First-principles data

We ran DFT (r2SCAN) on a (10-10) slab of 2H-AlN (8.1 Å slab) and found that its ionization potential is 5.81 eV. As measured, AlN (P63mc) has an ionisation energy of 9.5 eV (air-exposed epitaxial film, unchanged after sputter and anneal, synchrotron ARUPS).
When a (110) slab of zinc-blende ZnSe (6.1 Å slab) is calculated with DFT (PBEsol), the ionization potential is 5.67 eV. Experiment gives it an ionisation energy of 6.82 eV ((110) face, photothreshold).
When a (11-20) slab of MgZnO2 (space group R3m, rhombohedral) (8.2 Å slab) is calculated with DFT (PBE), the ionization potential is 5.51 eV.
We ran DFT (PBEsol) on a (11-20) slab of MgHgZn3S5 (space group R3m, rhombohedral) (3.9 Å slab) and found that its ionization potential is 5.99 eV.
We ran r2SCAN+D4 on an isolated sheet of matlockite-type BiOCl (3 ML) and found that its ionization potential is 7.82 eV.
When a (11-20) slab of MgZnS2 (space group R3m, rhombohedral) (7.8 Å slab) is calculated with DFT (PBE), the ionization potential is 6.24 eV.
When a (11-20) slab of Al2AsSb (space group R3m, rhombohedral) (6.3 Å slab) is calculated with DFT (PBE), the ionization potential is 5.07 eV.
When an isolated sheet of Cr2BrCl5 is calculated with PBE+rVV10L+U (remark: doubtful), the ionization potential is 7.11 eV.
When a sheet of SnPtS2Se2 is calculated with HSEsol, the ionization potential is 6.05 eV.
When a (100) slab of SnGeO4 (space group Cmmm, orthorhombic) (13.1 Å slab) is calculated with DFT (PBE), the ionization potential is 7.94 eV.
We ran WC on a (110) slab of orthorhombic tridymite (SiO2) (space group C2221, orthorhombic) (13.1 Å slab) and found that its ionization potential is 6.19 eV. As measured, SiO2 (amorphous) has an ionisation energy of 9.4 eV.
We ran DFT (PBE) on the (001) surface of KSbSe2 (space group P2/c) (12.5 Å film) and found that its ionization potential is 4.89 eV.